First-principles data

rhombohedral Ag₆MnF₁₂(0001) (space group R3̄), terminated by 3 F over 3 F and 3 Ag | r²SCAN | electron work function: 6.4 eV
monoclinic ZnSiO₃ pyroxene, vacant oxygen site, site 8f at 0.12 0.09 0.64 | HSE (remark: further charges may be stable; From another starting structure this defect rearranged the whole cell, so a lower form exists, its energies are upper limits, and its levels may be wrong) | (2+/0) charge transition level above the VBM: 3.21 eV | (2+/0) charge transition level below the CBM: 2.33 eV
CaV0.625Zr0.375O3 (space group Pnma), random alloy | r2SCAN+U | average vanadium–oxygen nearest-neighbour (NN) separation: 1.95 Å | average zirconium–oxygen nearest-neighbour (NN) separation: 2.08 Å
monoclinic SrSc₂F₈ (space group C2/m), electron self-trapping | r²SCAN | trapping energy: 1.24 eV | energy level below the conduction band minimum: 2.77 eV | lattice distortion energy: 1.53 eV | hopping activation energy E_a: 0.42 eV
trigonal BiSiTe₃ (space group P3̄1m) | r2SCAN+rVV10 | minimum Si–Si interatomic distance: 2.31 Å | first-neighbor distance r(Si–Te): 2.52 Å | first-neighbor distance r(Bi–Te): 3.16 Å
monoclinic La₂Ti₂SiO₉ (space group C2/m), vacant titanium site, site 4g at 0 0.24 0 | r2SCAN with HSE06 band edges | (3-/4-) charge transition level above the VBM: 1.65 eV | (3-/4-) charge transition level below the CBM: 2.61 eV
orthorhombic CaNiPt(110) (space group Imma), terminated by a half-occupied layer of Ca over NiPt | r²SCAN | half the trace of the surface stress tensor (tensile positive): 1.5 N/m
rhombohedral BaPtF₆(011̄2) (space group R3̄m), terminated by F over 2 F, from the bulk band edges | HSE | EA: 4.5 eV
monoclinic HfO₂ (space group P2₁/c), lanthanum on the hafnium site paired with lutetium on the hafnium site | HSE (remark: the host may rearrange around La_Hf–Lu_Hf(+2)) | total magnetic moment in charge state +2: 2 Bohr magnetons
trigonal Zr₃CN₂(101̄1) (space group P3̄m1), terminated by a half-occupied layer of N over Zr and N | r²SCAN | electron work function: 3.1 eV
double perovskite La₂MgTiO₆, vacant oxygen site, site 4e at 0.33 0.22 0.04 | r2SCAN with HSE06 band edges (remark: further charges may be stable) | (2+/1+) charge transition level above the VBM: 3.36 eV | (2+/1+) charge transition level below the CBM: 1.58 eV | (1+/0) charge transition level above the VBM: 4.00 eV | (1+/0) charge transition level below the CBM: 0.94 eV
Sr2VO4Cl (space group Pbcm), (010) surface, ending in Sr over 2 O | r²SCAN | surface formation energy: 0.6 J/m2